Computed values

At the SCAN level, an ordered Si<sub>0.5</sub>Ge<sub>0.5</sub>(010) slab (space group Imm2) (d<sub>slab</sub> = 6.5 Å, hydrogen termination) shows an ionization energy of 4.80 eV.
According to DFT-PBE, InGaAl2SiO8 (space group Cm) has a mean distance from Ga to its 4 nearest neighbours of 1.881 Å and a mean distance from In to its 4 nearest neighbours of 2.031 Å.
According to DFT-PBE, a neutral O vacancy (site 4 of 4) in CsInMoWO8 (space group P3m1) (36-atom cell) has a largest shift of a host atom of 0.896 Å.
According to DFT-PBEsol, an ordered Sb<sub>2</sub>Se<sub>1.5</sub>Te<sub>1.5</sub>(010) slab (space group C2/m) (t<sub>film</sub> = 6.2 Å) has a work function of 4.80 eV.
At the PBE+D3(BJ) level, a ZnCd<sub>2</sub>S<sub>3</sub>(11-20) slab (space group P3m1) (t<sub>film</sub> = 8.1 Å) shows a calculated smallest direct gap of 1.857 eV.
At the DFT-r2SCAN level, BiGaFe<sub>6</sub> (space group P-6m2) shows a density of states within about 0.4 eV of the Fermi level of 0.506 states/eV per atom, a spin polarisation near the Fermi level of -31.28 % and a largest spin moment on one atom of 2.671 μB.
According to DFT-PBE, O<sub>N</sub> in Nb<sub>3</sub>HfC<sub>2</sub>N<sub>2</sub> (space group P-6m2) (on 1 of 8 sublattice sites) has a density of states within about 0.4 eV of the Fermi level of 0.370 states/eV per atom.
According to DFT-PBE, the (110) surface of HfSiO4 (space group F-43m) (11.7 Å film) has an electron affinity of 4.58 eV.